Simulation summary

With r2SCAN+rVV10, we obtain for the band of the rock of CH3 bonded to C (mixed with the rock of CH3 bonded to N; C-C stretch of CH3 bonded to C; the highest in wavenumber of 3 such; 3 modes per cell) at the reacting site before the step O-H* + O-Hf(NEtMe)3* → (O)2Hf(NEtMe)2* + HNEtMe (earlier: Hf(NEtMe)4 binds at O-H and loses NEtMe as HNEtMe) on a-SiO2 with 4.1 surface OH sites per nm² (1.5 nm² cell) (remark: such values missed their lab check in r2SCAN+rVV10; one small patch, and a learned potential made the glass) a position of the band's lowest-lying mode in the harmonic approximation of 1071 cm⁻¹ and an ω_harm (highest mode of the band) of 1083 cm⁻¹.

Calculations on the band of the umbrella of CH3 bonded to O (2 modes per cell) at the reacting site after the step Si-H* + SiPh(OMe)3 → Si-SiPh(OMe)2* + MeOH on H-terminated Si(100)-(2×1) (one H per dimer atom) (1.2 nm² cell) with r2SCAN+rVV10 (remark: the product may have lower forms) yield a position of the band's lowest-lying mode in the harmonic approximation of 1460 cm⁻¹ and an ω_harm (highest mode of the band) of 1466 cm⁻¹.